First-principles data

Formula & Space group & System & Method & Result \\
\hline
YNi2SbO6 & R3 & T = 600 K & r2SCAN+U & cubic forces at classical thermal displacements percent of harmonic 20; four phonon percent of heat carrying phonons scattering 6; tunnelling percent of conductivity 11 \\
CrPSe2S2 & C2/m & T = 600 K & r2SCAN+rVV10 & lattice thermal conductivity within one 100 nm grain (a) 3.8 W/(m K); lattice thermal conductivity within one 100 nm grain (b) 2.9 W/(m K); lattice thermal conductivity within one 100 nm grain (c) 0.53 W/(m K) \\